Relaxed structures from a DFT study of a free-standing (112) film of 8 cation layers cut from tetragonal (P42/nmc) Hf0.5Zr0.5O2; indexed on a 3.6 × 3.6 × 5.2 Å cell, Hf and Zr in alternate planes, with 1 HCl taken up on each face per 37 Å² cell

They can include metastable forms, forms that only their symmetry keeps from distorting, and reference structures, such as a clean host or a free molecule. Many lattices were held, and may come from another functional. Learned potentials proposed many of the starting structures, and made any amorphous part.

A film (2 Cl, 2 H, 8 Hf, 32 O and 8 Zr atoms), relaxed in r2SCAN+rVV10:
52
Lattice="5.0625 0 0 0 7.2434 0 0 0 30.2" pbc="T T F"
H 0.66 2.875 6.983
O 1.086 3.72 7.162
Cl 3.542 5.917 7.515
O 0.534 1.438 8.466
Hf 2.144 4.093 8.731
Zr 2.103 0.43 8.905
O 3.125 2.289 8.87
O 1.148 5.872 9.108
Hf 4.701 2.115 10.182
O 3.597 0.129 10.377
O 0.995 3.642 10.366
O 3.551 4.316 10.499
Zr 4.972 5.808 10.703
O 1.09 0.642 10.818
O 3.838 2.089 12.073
O 1.254 5.635 12.195
Hf 2.502 0.49 12.382
Zr 2.533 3.993 12.358
O 3.781 6.035 12.571
O 1.45 2.347 12.77
O 1.238 0.213 14.028
O 3.803 3.9 13.966
Zr 0.004 2.264 14.2
Hf 5.041 5.871 14.196
O 3.74 0.68 14.305
O 1.249 4.277 14.398
O 3.78 5.737 15.796
O 1.211 2.091 15.888
Zr 2.536 0.505 15.996
Hf 2.511 4.142 15.996
O 3.771 2.558 16.167
O 1.273 6.114 16.228
O 3.985 0.423 17.423
O 1.256 3.979 17.623
Hf 5.036 2.283 17.811
Zr 0.005 6.022 17.838
O 3.792 4.378 18
O 1.311 0.683 18.12
O 3.628 2.127 19.377
Zr 2.445 4.206 19.491
O 1.024 5.699 19.695
O 1.073 2.642 19.817
O 3.53 6.372 19.828
Hf 2.175 0.657 20.01
O 3.685 4.143 21.085
O 0.599 0.481 21.322
Zr 4.638 2.34 21.289
Hf 4.681 5.922 21.463
O 3.07 1.331 21.729
Cl 1.014 4.097 22.68
O 3.633 6.297 23.037
H 3.202 7.139 23.217

A film (2 Cl, 2 H, 8 Hf, 32 O and 8 Zr atoms), relaxed in r2SCAN+rVV10:
52
Lattice="5.0625 0 0 0 7.2434 0 0 0 31.2" pbc="T T F"
Cl 2.838 7.03 7
H 4.226 5.455 8.228
O 4.173 4.859 8.989
O 1.176 2.207 9.076
Zr 2.403 0.542 9.274
O 3.616 2.223 9.312
Hf 2.393 3.835 9.563
O 1.621 5.792 9.7
O 4.175 0.067 10.3
Hf 4.951 2.04 10.811
Zr 4.99 5.601 10.948
O 1.584 0.836 11.231
O 1.145 3.698 11.217
O 3.673 3.922 11.22
O 4.181 1.524 12.655
O 1.157 5.861 12.672
O 3.692 6.026 12.804
Hf 2.411 0.419 13.049
Zr 2.42 4.167 12.963
O 1.711 2.351 13.562
O 4.259 3.877 13.999
Hf 4.943 5.82 14.498
Zr 4.935 2.065 14.621
O 1.147 0.225 14.763
O 3.676 0.366 14.886
O 1.704 4.744 14.878
O 1.145 2.4 16.313
O 4.234 5.266 16.321
O 3.678 2.541 16.435
Zr 2.404 0.7 16.577
Hf 2.413 4.189 16.701
O 1.727 6.132 17.198
O 4.243 0.415 17.635
Hf 4.941 2.347 18.15
Zr 4.951 5.843 18.236
O 1.161 3.984 18.394
O 1.65 1.241 18.543
O 3.689 4.149 18.528
O 4.115 1.93 19.968
O 1.14 6.088 19.98
O 3.675 6.312 19.982
Zr 2.458 4.41 20.25
Hf 2.419 0.727 20.387
O 1.641 2.7 20.895
O 4.152 4.218 21.496
Hf 4.923 6.176 21.636
O 1.085 0.544 21.886
Zr 4.934 2.226 21.925
O 3.707 0.561 22.124
O 1.641 5.151 22.21
H 1.695 4.555 22.97
Cl 0.305 2.982 24.2

A film (2 Cl, 2 H, 8 Hf, 32 O and 8 Zr atoms), relaxed in r2SCAN+rVV10:
52
Lattice="5.0625 0 0 0 7.2434 0 0 0 31.1" pbc="T T F"
Cl 2.198 3.394 7.005
H 0.743 1.833 8.227
O 0.812 1.221 8.974
O 3.864 5.802 9.016
Hf 2.628 4.145 9.262
O 1.431 5.836 9.262
Zr 2.672 0.214 9.477
O 3.424 2.204 9.677
O 0.878 3.664 10.271
Zr 0.1 5.662 10.766
Hf 0.064 1.953 10.916
O 3.902 0.1 11.159
O 1.385 0.302 11.183
O 3.429 4.483 11.175
O 3.889 2.232 12.6
O 0.829 5.127 12.64
O 1.349 2.383 12.741
Hf 2.619 0.559 12.899
Zr 2.635 4.05 13.003
O 3.35 6.005 13.501
O 0.806 0.235 13.96
Zr 0.103 2.193 14.461
Hf 0.103 5.68 14.575
O 3.895 3.872 14.729
O 3.305 1.151 14.801
O 1.367 3.993 14.861
O 3.898 6.022 16.237
O 0.774 1.62 16.298
O 1.363 6.143 16.37
Hf 2.634 4.335 16.523
Zr 2.636 0.577 16.64
O 3.336 2.537 17.141
O 0.819 4.01 17.599
Zr 0.103 5.965 18.097
Hf 0.088 2.213 18.199
O 3.881 0.389 18.36
O 1.359 0.54 18.498
O 3.359 4.889 18.458
O 3.914 2.472 19.915
O 1.369 2.673 19.939
O 0.898 5.535 19.924
Hf 2.594 0.82 20.183
Zr 2.631 4.354 20.332
O 3.407 6.352 20.829
O 0.894 0.569 21.425
Zr 0.139 2.56 21.621
O 3.961 4.181 21.838
Hf 0.096 5.873 21.837
O 3.343 1.552 22.125
O 1.332 4.214 22.081
H 3.273 0.941 22.873
Cl 4.729 6.618 24.095

A film (2 Cl, 2 H, 8 Hf, 32 O and 8 Zr atoms), relaxed in r2SCAN+rVV10:
52
Lattice="5.0625 0 0 0 7.2434 0 0 0 31.2" pbc="T T F"
Cl 3.049 0.222 7.015
H 3.208 5.227 7.187
O 3.158 4.471 7.783
O 1.046 2.155 9.078
Zr 2.284 0.523 9.271
Hf 2.256 3.868 9.361
O 3.465 2.232 9.495
O 1.338 5.847 9.507
O 3.767 0.042 10.654
Hf 4.908 2.131 10.827
O 3.586 4.343 10.976
Zr 0.087 5.811 11.144
O 1.031 3.785 11.153
O 1.207 0.618 11.25
O 3.931 2.027 12.616
O 1.438 5.77 12.698
Zr 2.565 4.045 12.848
Hf 2.535 0.43 12.904
O 3.941 6.076 13.018
O 1.535 2.327 13.26
O 1.261 0.241 14.526
O 3.873 3.928 14.459
Zr 0.034 2.268 14.64
Hf 5.061 5.867 14.736
O 3.779 0.646 14.83
O 1.317 4.297 14.837
O 3.785 5.73 16.345
Zr 2.495 0.523 16.449
O 1.216 2.138 16.354
Hf 2.473 4.124 16.536
O 3.74 2.503 16.688
O 1.238 6.133 16.652
O 1.051 4.055 17.979
O 3.654 0.366 18.152
Hf 5.016 2.364 18.315
Zr 5.044 5.969 18.304
O 1.099 0.653 18.463
O 3.698 4.31 18.533
O 1.39 5.829 19.922
Hf 2.446 0.575 20.007
O 1.49 2.574 20.032
O 4.003 2.038 20.195
Zr 2.695 4.238 20.316
O 3.888 6.367 20.43
O 4.146 4.159 21.642
O 1.223 0.557 21.671
Zr 0.317 2.538 21.822
Hf 0.248 5.891 21.868
O 1.493 4.218 22.084
O 4.571 6.302 23.57
Cl 4.38 2.092 23.973
H 4.456 7.032 24.185

A film (2 Cl, 2 H, 8 Hf, 32 O and 8 Zr atoms), relaxed in r2SCAN+rVV10:
52
Lattice="5.0625 0 0 0 7.2434 0 0 0 31.1" pbc="T T F"
H 3.161 6.512 6.976
Cl 2.938 4.25 7.101
O 3.078 0.025 7.568
O 1.007 2.181 9.043
Zr 2.28 0.517 9.229
Hf 2.178 3.851 9.334
O 3.434 2.266 9.459
O 1.312 5.818 9.464
O 3.713 0.085 10.713
Hf 4.877 2.124 10.79
O 3.548 4.383 10.898
O 1.005 3.781 11.109
Zr 0.067 5.829 11.115
O 1.154 0.603 11.214
O 3.912 2.082 12.581
O 1.428 5.768 12.65
Hf 2.538 0.435 12.834
Zr 2.566 4.044 12.813
O 3.927 6.05 12.987
O 1.523 2.325 13.198
O 3.855 3.925 14.443
O 1.264 0.243 14.471
Zr 0.036 2.271 14.594
Hf 0.01 5.873 14.689
O 3.78 0.651 14.763
O 1.313 4.291 14.78
O 1.229 2.138 16.297
O 3.796 5.742 16.295
Zr 2.507 0.523 16.393
Hf 2.495 4.124 16.473
O 3.751 2.493 16.64
O 1.252 6.132 16.593
O 1.063 4.055 17.916
O 3.667 0.364 18.098
Zr 5.059 5.969 18.246
Hf 5.034 2.365 18.259
O 1.114 0.652 18.404
O 3.71 4.311 18.472
Hf 2.464 0.575 19.947
O 1.407 5.828 19.864
O 1.508 2.575 19.971
O 4.02 2.04 20.137
Zr 2.713 4.239 20.26
O 3.904 6.367 20.374
O 1.239 0.558 21.612
O 4.166 4.16 21.583
Zr 0.335 2.538 21.762
Hf 0.268 5.892 21.81
O 1.512 4.217 22.026
O 4.595 6.301 23.515
Cl 4.377 2.088 23.903
H 4.478 7.035 24.124

A film (2 Cl, 2 H, 8 Hf, 32 O and 8 Zr atoms), relaxed in r2SCAN+rVV10:
52
Lattice="5.0625 0 0 0 7.2434 0 0 0 31.8" pbc="T T F"
Cl 2.711 0.172 7.009
H 3.352 5.27 7.421
O 3.354 4.515 8.022
O 1.101 2.164 9.201
Zr 2.348 0.494 9.357
Hf 2.339 3.823 9.505
O 3.531 2.186 9.571
O 1.467 5.782 9.706
O 4.046 7.208 10.415
Hf 4.964 2.073 10.928
O 3.681 4.192 11.136
Zr 0.065 5.722 11.188
O 1.427 0.69 11.373
O 1.136 3.712 11.351
O 4.101 1.652 12.745
O 1.268 5.837 12.852
Zr 2.517 4.148 13.011
O 3.782 6.077 13.006
Hf 2.451 0.441 13.165
O 1.702 2.366 13.64
O 4.292 3.894 14.132
Hf 5.013 5.823 14.671
Zr 4.994 2.099 14.761
O 1.201 0.242 14.873
O 3.729 0.431 15.018
O 1.747 4.708 14.991
O 1.195 2.383 16.445
O 4.275 5.317 16.471
O 3.73 2.567 16.596
Zr 2.46 0.712 16.702
Hf 2.468 4.215 16.801
O 1.756 6.152 17.313
O 4.246 0.434 17.801
Hf 4.977 2.36 18.309
Zr 5.041 5.892 18.422
O 1.234 3.975 18.479
O 3.773 4.213 18.637
O 1.595 1.172 18.706
O 4.008 2.076 20.097
O 3.703 6.358 20.116
Zr 2.584 4.341 20.312
O 1.177 5.933 20.26
Hf 2.428 0.761 20.54
O 1.589 2.789 21.047
O 4.109 4.281 21.692
Hf 4.876 6.243 21.86
O 1.035 0.597 21.954
Zr 4.909 2.306 22.159
O 3.659 0.592 22.257
Cl 1.522 5.201 23.322
O 4.976 2.57 24.059
H 0.078 3.163 24.791

A film (2 Cl, 2 H, 8 Hf, 32 O and 8 Zr atoms), relaxed in r2SCAN+rVV10:
52
Lattice="5.0625 0 0 0 7.2434 0 0 0 32.1" pbc="T T F"
H 2.594 6.9 6.985
O 2.441 0.237 7.729
Cl 4.024 4.832 8.443
O 1.117 2.207 9.532
Zr 2.365 0.491 9.628
O 3.554 2.2 9.839
Hf 2.336 3.8 9.926
O 1.559 5.759 10.085
O 4.105 0.006 10.741
Hf 4.951 2.039 11.247
O 3.701 4.115 11.523
Zr 0.047 5.705 11.479
O 1.459 0.712 11.691
O 1.165 3.684 11.673
O 4.113 1.628 13.081
O 1.236 5.826 13.156
O 3.761 6.065 13.31
Zr 2.504 4.144 13.365
Hf 2.438 0.435 13.478
O 1.704 2.36 13.981
O 4.286 3.887 14.465
Hf 4.995 5.821 14.984
Zr 4.982 2.082 15.084
O 1.191 0.231 15.192
O 3.72 0.409 15.342
O 1.743 4.719 15.317
O 1.188 2.376 16.766
O 4.274 5.305 16.793
O 3.722 2.554 16.916
Zr 2.451 0.702 17.025
Hf 2.463 4.205 17.125
O 1.755 6.141 17.641
O 4.242 0.423 18.121
Hf 4.972 2.348 18.63
Zr 5.034 5.88 18.74
O 1.227 3.965 18.802
O 1.593 1.163 19.025
O 3.765 4.198 18.957
O 4.007 2.057 20.418
O 3.7 6.344 20.435
Zr 2.577 4.33 20.634
O 1.174 5.927 20.577
Hf 2.424 0.746 20.86
O 1.587 2.771 21.364
O 4.111 4.266 22.006
Hf 4.874 6.228 22.176
O 1.033 0.581 22.279
Zr 4.906 2.289 22.478
O 3.656 0.576 22.577
Cl 1.535 5.174 23.619
O 4.966 2.56 24.377
H 0.062 3.146 25.115
